Within r2SCAN, the complex formed by a substitutional Cl impurity at the C site and a substitutional As impurity at the Si site in 4H-SiC in P6_3mc (on the hexagonal site of Si and the quasi-cubic site of C, magnetic moment 0 μB at charge +2 and 1 μB at charge +1, metastable configuration at charge +1) is found to have a mass-weighted displacement ΔQ between the charge states (+2/+1) of 1.55 amu^½ Å and a largest displacement of an atom between the charge states (+2/+1) of 0.26 Å.